Computed values

1. full-Heusler Co$_2$ZrSn, elements: Co and Zr: DFT-r2SCAN formation energy E$_f$ of the most favorable Co–Zr swap defect 3.58 eV